Calculations on the band of the O-H stretch of hydrogen-bonded OH bonded to Si (one mode per cell) at the reacting site after the step O-H* + O-HfBr3* → (O)2HfBr2* + HBr (earlier: HfBr4 binds at O-H and loses Br as HBr) on SiO2 (amorphous, surface OH: 4.1 nm⁻²) (1.5 nm² cell) with GGA-PBEsol (remark: such values missed their lab check in r2SCAN+rVV10; one small patch, and a learned potential made the glass; the product may have lower forms) yield a harmonic wavenumber of 3345 cm-1.